Computed values

We ran optB86b-vdW on rhombohedral Pt2Sn5 [R-3m] and found that its calculated band gap is 0.0 eV.